Al3MoTi4 [Cm]; OFR2; density of states N(E) averaged over approximately E_F ± 0.4 eV: 0.826 states/eV per atom
BaVS3 [C2221], (110) surface, 17.2 Å film; HSE06 hybrid DFT; calculated energy gap: 1.90 eV